DFT results

TlF (P6_3/mmc) | HSE06 (remark: doubtful: it includes the strain energy of another functional's geometry) | relative energy E_rel (reference: Pbcm structure) 59.48 meV atom⁻¹